Heusler LiAg$_2$Sn / DFT (PBE) / electronic density of states near the Fermi level (within about 0.4 eV): 0.214 states/eV per atom